thortveitite-type indium pyrosilicate, (110) surface by PET-MAD → adsorption energy of whole H2O by a learned potential, which relaxed the structures -1.21 eV